| crystal | symmetry | functional | remark | CBM effective mass [m_e] |
|---|---|---|---|---|
| Pb3S2Se | C2/c | HSE | doubtful | 0.16 |
| InAl3AsSb3 | Cm | r²SCAN | - | 0.12 |
| CdSnS3 | R-3 | HLE17 | - | 0.11 |
| RbBaP | F-43m | r²SCAN | - | 0.27 |